Calculated properties

Formula & Method & Remark & Binding energy of the free neutral atom to the sheet (positive if bound) [eV] \\
\hline
interstitial Cu inside the layer in free-standing monolayer 2H-MoTe2 & HSE06 hybrid DFT & not checked against measurements & 1.02 \\
an adatom of H on free-standing monolayer 2H-WTe2 & HSE06 hybrid DFT & the same atoms are lower as another defect; not checked against measurements & 0.42 \\
an adatom of Sn on free-standing monolayer 2H-MoSe2 & HSE06 hybrid DFT & not checked against measurements & 0.73 \\
extra H atom on the surface of free-standing pentagonal monolayer PdSe$_{2}$ & rev-vdW-DF2 & not checked against measurements & 1.43 \\
single Mo atom adsorbed on a free-standing 2H-MoS$_{2}$ monolayer at +2% biaxial strain & rev-vdW-DF2 & the same atoms are lower as another defect; not checked against measurements & 2.30 \\
Co_i (intralayer) in free-standing monolayer 2H-WS$_{2}$ & rev-vdW-DF2 & the same atoms are lower as another defect; not checked against measurements & -0.16 \\
oxygen ad-atom on a free-standing MoSi$_{2}$N$_{4}$ sheet one layer thick & rev-vdW-DF2 & not checked against measurements & 2.50 \\
Hf adatom on a freestanding 1T-phase PtSe$_{2}$ monolayer & HSE06 hybrid DFT & the same atoms are lower as another defect; not checked against measurements & 6.29 \\
single-atom Ge adsorbate on free-standing puckered GeSe monolayer & HSE06 hybrid DFT & the same atoms are lower as another defect; not checked against measurements & 2.16 \\
an adatom of Na on free-standing monolayer h-BN & HSE06 hybrid DFT & lacks dispersion, which matters here; not checked against measurements & 0.01 \\
K adatom on a freestanding 1T-phase HfS$_{2}$ monolayer & rev-vdW-DF2 & depends on the cell's size; not checked against measurements & 2.74 \\
Al adatom on a freestanding 1T-phase ZrSe$_{2}$ monolayer & r2SCAN+rVV10 & depends on the cell's size; not checked against measurements & 2.64 \\
antimony ad-atom on a free-standing InSe sheet one layer thick & rev-vdW-DF2 & not checked against measurements & 0.33 \\
an adatom of Sb on free-standing monolayer 1T-SnS2 & HSE06 hybrid DFT & depends on the cell's size; not checked against measurements & 0.61 \\
Ti adatom on the Se side of free-standing monolayer Janus 2H-MoSSe & HSE06 hybrid DFT & the same atoms are lower as another defect; not checked against measurements & 1.19 \\
extra Pd atom on the surface of free-standing pentagonal monolayer PdS$_{2}$ & HSE06 hybrid DFT & not checked against measurements & 1.60 \\